Calculated properties

| Crystal | Space group | Case | Functional | Remark | Defect formation energy [eV] |
|---|---|---|---|---|---|
| AuInAs2 | C2/m | neutral V_As center, 36-atom supercell, elemental reference states | PBEsol | - | 1.92 |
| ZnNi14Nb | P4/mmm | neutral Zn_Ni center (site 3 of 5), 32-atom supercell, elemental reference states | MACE-MPA-0 (machine-learned potential) | - | -0.42 |
| Ti3CrC3N | Cm | neutral V_N center, 32-atom supercell, elemental reference states | r2SCAN | doubtful: it includes the strain energy of another functional's geometry | 2.70 |
| TaSi3C4 | Amm2 | neutral Li_i center, 32-atom supercell, elemental reference states | r2SCAN | - | 1.09 |
| Al7Cu5Zr | C2 | neutral Cu_Al center (next to 6 Al and 4 Cu), 26-atom supercell, elemental reference states | PBEsol | - | -0.51 |
| La6CO5 | C2/m | neutral V_La center (site 2 of 2), 36-atom supercell, elemental reference states | optB88-vdW | doubtful: it includes the strain energy of another functional's geometry | 2.65 |
| MgGaInO4 | R3m | neutral H_i center, 28-atom supercell, elemental reference states | SCAN | doubtful: it includes the strain energy of another functional's geometry | 1.80 |
| MgHgSe2 | P1 | neutral Hg vacancy (site 1 of 2), 32-atom cell, from the pure elements | PET-MAD-S 1.6+D3(BJ) (machine-learned potential) | - | 1.81 |
| Ti5NbSi6 | Immm | neutral Nb_Ti center (site 1 of 3), 24-atom supercell, elemental reference states | MACE-MPA-0 (machine-learned potential) | - | 0.21 |
| Ru5CrSi4 | P4/mmm | neutral V_Ru center (site 3 of 3), 40-atom supercell, elemental reference states | PBEsol | not the ground state; doubtful: the cells may differ in a second way, such as a distortion that only some of them made, so their differences needn't come from the stated change | 2.12 |
| Ni4Ca3Si4 | I-43m | neutral Si_Ni center, 33-atom supercell, elemental reference states | rMS-RPBEl | doubtful: it includes the strain energy of another functional's geometry | 1.11 |
| ZrYB4 | P6/mmm | neutral Zr_Y center, 24-atom supercell, elemental reference states | PBEsol | - | -1.14 |
| MoWTa14 | P4/mmm | neutral V_Ta center (site 2 of 5), 32-atom supercell, elemental reference states | PBEsol | - | 3.14 |
| AlPd4Mg3 | I4/mmm | neutral V_Mg center (14-fold site), 32-atom supercell, elemental reference states | MACE-MPA-0 (machine-learned potential) | - | 2.06 |
| Y8Ge3SbTe4 | R-3m | neutral N_i center, 32-atom supercell, elemental reference states | PBEsol | - | -0.33 |
| GdAl2Si2 | P-3m1 | neutral Si-on-Al antisite, 30-atom cell, from the pure elements | MACE-MPA-0 (machine-learned potential) | - | 0.70 |
| Zn5HgTe6 | R3 | neutral V_Te center (site 1 of 4), 24-atom supercell, elemental reference states | LDA | doubtful: it includes the strain energy of another functional's geometry | 2.25 |
| BiZr2Sc2As | I4mm | neutral Zr_Sc center (9-fold site), 30-atom supercell, elemental reference states | r²SCAN+SOC | - | 0.20 |
| GaIn2PAs2 | P3m1 | neutral P_Ga center (next to 3 As and 1 P), 48-atom supercell, elemental reference states | r²SCAN+D3(BJ) | doubtful | 2.26 |
| Zn2Cd2Mg3O7 | Cm | neutral V_Zn center (site 1 of 2), 42-atom supercell, elemental reference states | MACE-MPA-0 (machine-learned potential) | - | 4.60 |
| Ru3Ir2Cu2Al3 | P-1 | neutral Ru vacancy (8-fold site), 30-atom cell, from the pure elements | HSE06 | doubtful: it includes the strain energy of another functional's geometry | 0.97 |
| WPO4F | C2/c | neutral V_F center, 28-atom supercell, elemental reference states | BEEF-vdW | doubtful: it includes the strain energy of another functional's geometry | 1.51 |
| Zn4Cd2SeTe5 | P3m1 | neutral Cd_i center, 36-atom supercell, elemental reference states | PBEsol+D3(BJ) | doubtful: it includes the strain energy of another functional's geometry | 1.99 |
| RhIr | P4/mmm | neutral V_Rh center, in the iridium-rich limit, using a cell of 32 atoms | PET-MAD-S 1.6 (machine-learned potential) | - | 1.96 |
| Hf2Zr2Co2In5 | P2/m | neutral Zr interstitial, 33-atom cell, from the pure elements | r2SCAN | doubtful: a label or description may not fit the structure that was computed | 2.81 |
| Rh3Ti4 | R-3 | neutral V_Ti center (next to 7 Rh and 1 Ti), in the rhodium-rich limit, using a cell of 28 atoms | HSE06 | doubtful: it includes the strain energy of another functional's geometry | 0.50 |
| Zn2CaRb2Se4 | C2/m | neutral Zn_i center, 36-atom supercell, elemental reference states | SG4 | doubtful: it includes the strain energy of another functional's geometry | 1.83 |
| Pt8Co3Fe5 | Pm | neutral Co_Fe center (site 4 of 5), 32-atom supercell, elemental reference states | HSE06 | doubtful: it includes the strain energy of another functional's geometry | 0.21 |
| Rb2AsOF5 | I4mm | neutral V_O center, 36-atom supercell, elemental reference states | r²SCAN+D3(BJ)-ATM | - | 1.90 |
| InPt4Sc3 | R-3m | neutral V_In center, 32-atom supercell, elemental reference states | PBEsol | doubtful | 2.14 |
| PtPdGe | P31m | neutral Pt_Ge center (next to 3 Pd and 6 Pt), 27-atom supercell, elemental reference states | PET-OMAD-S (machine-learned potential) | - | 2.64 |
| GaLiI4 | I-4 | neutral V_Ga center, 48-atom supercell, elemental reference states | HSE06 | doubtful: it includes the strain energy of another functional's geometry | 3.95 |